First-principles data

Q: What does DFT-PBEsol give for In5As2Sb3 in R-3m?
A: The density of electronic states g(E) within roughly 0.2 eV on either side of the Fermi level is 0.557 states/eV per atom, the G_VRH is 21.72 GPa, the isotropic Young's modulus in the Voigt–Reuss–Hill (VRH) scheme is 58.28 GPa, the elastic modulus C11 is 89.92 GPa, the elastic modulus C12 is 39.77 GPa and the elastic modulus C13 is 53.54 GPa.

Q: What does DFT-r2SCAN give for the (110) facet of FeCo4Pt5 in Pmmm (8.6 Å film)?
A: The theoretical band-gap energy is 0.0 eV.

Q: What does DFT-HSE06 give for a neutral Ir vacancy defect in Hf2Cr3Ir in P63/mmc (36-atom cell, from the pure elements) (remark: doubtful: it includes the strain energy of another functional's geometry)?
A: The formation enthalpy is 5.3 eV.

Task: estimate the HSEsol result for neutral antisite Co on the Al sublattice in Zr2Co2Al in P4/mbm (30-atom cell).
Answer: density of electronic states g(E) within roughly 0.4 eV on either side of the Fermi level 0.449 states/eV per atom, spin polarization ratio near the Fermi energy 16.38 %, total magnetic moment per cell 12.22 μB and largest single-site spin moment (m_max) 1.948 μB

Task: estimate the HSE06+D3 result for a sheet of Sb2STe2 in R-3m (2 layers).
Answer: electron affinity (EA) 4.2 eV

Task: estimate the DFT-HSE06 result for neutral interstitial Ti in Ti6FeIn2 in P-62m (27-atom cell, from the pure elements) (remark: doubtful: it includes the strain energy of another functional's geometry).
Answer: formation enthalpy 2.7 eV

Task: estimate the DFT-HSE06 result for a neutral Ta vacancy defect in Ti3Ta2Ge3 in P63/mcm (32-atom cell, from the pure elements) (remark: doubtful: it includes the strain energy of another functional's geometry).
Answer: formation enthalpy 1.6 eV

Task: estimate the DFT-r2SCAN result for the (100) surface of NiAl2 in I4/mmm (8.0 Å film).
Answer: density of electronic states g(E) within roughly 0.2 eV on either side of the Fermi level 0.598 states/eV per atom

Q: What does r2SCAN+rVV10 give for Bi substituting for Re in a sheet of ReOF2 (1 in 8) (remark: doubtful)?
A: The electron affinity (EA) is 6.8 eV.

Task: estimate the DFT-r2SCAN result for CaBe2Ge2-type CeNi2As2.
Answer: formation enthalpy -0.9 eV/atom

Q: What does DFT-PBEsol give for neutral antisite Ti on the Ge sublattice in TiIrGe in Pnma (24-atom cell)?
A: The density of electronic states g(E) within roughly 0.4 eV on either side of the Fermi level is 0.686 states/eV per atom.

Task: estimate the r2SCAN+rVV10 result for a Sr-on-Ca substitution in Ca2PdAl3 in P63/mmc (1 in 12).
Answer: density of electronic states g(E) within roughly 0.4 eV on either side of the Fermi level 0.384 states/eV per atom